First-principles data

PdNi2 (P-3m1), (10-10) surface, 9.0 Å film by r2SCAN+rVV10 => density of states within about 0.2 eV of the Fermi energy 0.910 states/eV per atom, spin polarisation in the vicinity of the Fermi level -63.94 %, maximum spin magnetic moment on a single atom 1.128 Bohr magnetons
α-Sr2VO4 (I4/mmm), (001) surface, 18.9 Å film by r2SCAN+rVV10 => density of states within about 0.2 eV of the Fermi energy 0.324 states/eV per atom, spin polarisation in the vicinity of the Fermi level 97.86 %, maximum spin magnetic moment on a single atom 1.017 Bohr magnetons